First-principles data

Calculations on Si substituting for Ga in In3GaNAs3 (P1) (1 in 4) with r2SCAN-L (remark: doubtful: it includes the strain energy of another functional's geometry) yield a ΔE_sub of 0.4 eV. With WC, we obtain for Ag incorporated on the Pd sublattice in Al2Pd (Fm-3m) (sublattice concentration 1/8) (remark: doubtful: it includes the strain energy of another functional's geometry) a ΔE_sub of 1.6 eV. With DFT-LDA, we obtain for Sb substituting for Ge (site 2 of 7) in Y4Ge7 (P21) (1 in 28) (remark: doubtful: it includes the strain energy of another functional's geometry) a ΔE_sub of 0.4 eV. Calculations on Sb incorporated on the Te sublattice (site 1 of 3) in Cd5MgTe6 (P-4m2) (sublattice concentration 1/12) with r2SCAN+D4 yield a ΔE_sub of 1.8 eV. With BEEF-vdW, we obtain for Ca incorporated on the Mg sublattice in V2MgO4 (I4_1/amd) (sublattice concentration 1/4) (remark: not the ground state; doubtful: it includes the strain energy of another functional's geometry) a ΔE_sub of -0.2 eV. Calculations on Ir incorporated on the Al sublattice in D019 trititanium aluminide (sublattice concentration 1/6) with MS1 (remark: doubtful: it includes the strain energy of another functional's geometry) yield a ΔE_sub of 0.0 eV. With DFT (PBEsol), we obtain for Cd incorporated on the Al sublattice in AlGa3Ca (I4mm) (sublattice concentration 1/9) a ΔE_sub of 0.1 eV. With MACE-MPA-0 (machine-learned potential), we obtain for Co incorporated on the Si sublattice (site 3 of 5) in ordered Si0.5Ge0.5 (Pmm2) (sublattice concentration 1/16) a ΔE_sub of 1.3 eV. Calculations on Bi incorporated on the Te sublattice (site 3 of 4) in Cd3SeTe2 (Cm) (sublattice concentration 1/12) with r2SCAN meta-GGA (remark: doubtful) yield a ΔE_sub of 2.2 eV. Calculations on Ba incorporated on the Sr sublattice in Sn4Cu3AuSr2 (C222) (sublattice concentration 1/6) with r2SCAN meta-GGA yield a ΔE_sub of 0.0 eV. Calculations on Ga incorporated on the Au sublattice (11-fold site) in In2Au2Co (P3m1) (sublattice concentration 1/12) with SOGGA (remark: doubtful: it includes the strain energy of another functional's geometry) yield a ΔE_sub of 0.5 eV. With HSE06 hybrid DFT, we obtain for Ge substituting for Al in RbAlC2O6 (R-3) (1 in 4) (remark: doubtful: it includes the strain energy of another functional's geometry) a ΔE_sub of 6.3 eV.